Simulation summary

Task: estimate the DLPNO-CCSD(T)/CBS//B3LYP-D4 plus ωB97M-V/SMD solvation result for the aq. reaction producing HCl + GeH2(OH)(OGeH3) from HOCl + GeH2(OH)(GeH3) (purely implicit solvation in pure water, undissociated molecules at 1 M) (remark: checked against only a few measurements).
Answer: Gibbs energy of reaction at 25 °C -287.5 kJ/mol

Q: What does B2GP-PLYP-D3(BJ)//ωB97X-D3(BJ) give for the gas-phase ion-pair formation e⁻ + Rh(NMe2)2 → Rh(NMe2)⁻ + NMe2⁺ (rearranged) + e⁻ (remark: not checked against measurements)?
A: The thermochemical threshold energy at 0 K is 8.04 eV.

Q: What does r2SCAN+rVV10 give for the band of the N-C stretch of CH3 bonded to N (mixed with the N-C stretch of CH2 bonded to C and N; C-C stretch of CH3 bonded to C; the higher in wavenumber of 2 such; one mode per cell) at the reacting site after the step N-H* + Hf(NEtMe)4 → N-Hf(NEtMe)3* + HNEtMe on α-cristobalite SiO2(101) slab bearing 4.9 NH2 per square nanometer of surface (cell area 1.6 nm²) (remark: not checked against measurements; one of several forms of this termination; the product may have lower forms)?
A: The infrared intensity (per cell, field normal to the surface) is 5.8 km/mol.

Task: estimate the r2SCAN result for a free-standing 0.64 nm thick (110) film of OsAl (space group Pm-3m) (3 atomic layers, 300 K, current along [001]) (remark: not checked against measurements).
Answer: ballistic conductance per width 10.1 G₀/nm, ballistic conductance per cross-sectional area 1.23 ×10¹⁵ S/m², ratio to the bulk's ballistic conductance per area 0.977 and ratio to the bulk's conductivity (at the same constant relaxation time) 0.570